{"compound": "aqueous species Y(C2H3O2)2(H2O)5⁺", "system": "tricapped trigonal prismatic, singlet, ligand bound by 4 carboxyl O; ligand, in any protonation state: acetate", "method": "B3LYP-D4/C-PCM with 12 explicit outer waters", "⟨r(Y–O_carboxyl)⟩ [Å]": 2.486, "mean Y–O(aqua) distance [Å]": 2.440, "number of hydrogen bonds donated to outer-sphere water molecules": 10, "count of accepted hydrogen bonds from outer-sphere water": 10}